Simulation summary

crystal  symmetry  theory  result
RhMoNb2  P4/mmm, No. 123  r²SCAN  bulk modulus 230 GPa
V6FeGa  Pm-3  r²SCAN  colour CIELAB (L*) 84; colour CIELAB (a*) 0.00; colour CIELAB (b*) 5; colour CIELAB (C*) 5